First-principles data

- non-crystalline InGaZnO4 formed by cooling at 270 kelvin per picosecond, O atom (bonded to 2 Ga and 1 Zn; 2.84 Å from the defect) at an O vacancy (charge 0; the missing O was bonded to 1 Ga and 2 Zn; nearest metals Ga at 1.5 Å, Zn at 1.7 Å, Zn at 1.9 Å, Ga at 2.7 Å and Ga at 2.7 Å): DFT-r2SCAN (remark: such values missed their lab check; a learned potential made the glass; includes a lasting rearrangement of the glass) C_Q(¹⁷O) 5.39 MHz, EFG asymmetry parameter η 0.56
- amorphous phase of In-Ga-Zn-O with 1:3:2 cation stoichiometry, O atom (bonded to 1 In, 2 Ga and 1 Zn at 1.93 to 2.24 Å), defect-free, melt-quenched sample 3: DFT-r2SCAN (remark: such values missed their lab check; a learned potential made the glass; the sign means little, as η is near 1) C_Q(¹⁷O) -2.53 MHz, EFG asymmetry parameter η 0.94
- amorphous phase of In-Ga-Zn-O with 2:1:3 cation stoichiometry, O atom (bonded to 2 In and 1 Zn at 1.92 to 2.06 Å), defect-free, melt-quenched sample 1: HSE06 on r2SCAN geometries (remark: such values missed their lab check; a learned potential made the glass) C_Q(¹⁷O) 5.37 MHz
- amorphous phase of In-Ga-Zn-O with 5:1:3 cation stoichiometry, O atom (bonded to 1 In and 2 Ga at 1.85 to 2.24 Å), defect-free, melt-quenched sample 3: DFT-r2SCAN (remark: such values missed their lab check; a learned potential made the glass) C_Q(¹⁷O) -4.77 MHz, EFG asymmetry parameter η 0.86
- amorphous phase of In-Ga-Zn-O with 10:1:1 cation stoichiometry, O atom (bonded to 3 In and 1 Zn; 3.66 Å from the defect) at interstitial H (charge +1; as a hydroxyl; nearest metals In at 2.6 Å, In at 2.6 Å, Ga at 2.7 Å, In at 3.1 Å and Zn at 3.2 Å): HSE06 on r2SCAN geometries (remark: such values missed their lab check; a learned potential made the glass; the sign means little, as η is near 1) C_Q(¹⁷O) 1.96 MHz
- amorphous phase of In-Ga-Zn-O with 4:2:3 cation stoichiometry, O atom (bonded to 2 In and 2 Zn; 3.18 Å from the defect) at an O vacancy (charge +2; the missing O was bonded to 2 In, 1 Ga and 1 Zn; nearest metals Zn at 1.8 Å, Ga at 2.5 Å, In at 2.6 Å, In at 2.7 Å and Zn at 3.5 Å): HSE06 on r2SCAN geometries (remark: such values missed their lab check; a learned potential made the glass; the structure isn't a minimum in HSE06) C_Q(¹⁷O) -4.40 MHz
- amorphous phase of In-Ga-Zn-O with 1:2:1 cation stoichiometry, O atom (bonded to 2 In and 2 Zn at 2.05 to 2.19 Å), defect-free, melt-quenched sample 4: HSE06 on r2SCAN geometries (remark: such values missed their lab check; a learned potential made the glass; the sign means little, as η is near 1) C_Q(¹⁷O) -2.09 MHz
- amorphous In-Ga-O with In:Ga = 1:1, O atom (bonded to 2 In and 1 Ga; 2.41 Å from the defect) at an O vacancy holding one H (charge +1; as H on metal; the missing O was bonded to 3 In; nearest metals In at 2.0 Å, In at 2.1 Å, In at 2.5 Å, Ga at 3.2 Å and In at 3.5 Å): DFT-r2SCAN (remark: such values missed their lab check; a learned potential made the glass) C_Q(¹⁷O) 6.10 MHz, EFG asymmetry parameter η 0.23
- amorphous phase of In-Ga-Zn-O with 4:1:1 cation stoichiometry, O atom (bonded to 4 In; 3.63 Å from the defect) at interstitial H (charge -1; as a hydroxyl; nearest metals In at 2.5 Å, Zn at 2.6 Å, In at 2.7 Å, In at 2.7 Å and In at 3.0 Å): HSE06 on r2SCAN geometries (remark: such values missed their lab check; a learned potential made the glass; it may ionize in a larger cell; metals trap two of the electrons, and in HSE06 such forms are almost never as stable as charge +1; the sign means little, as η is near 1) C_Q(¹⁷O) 2.41 MHz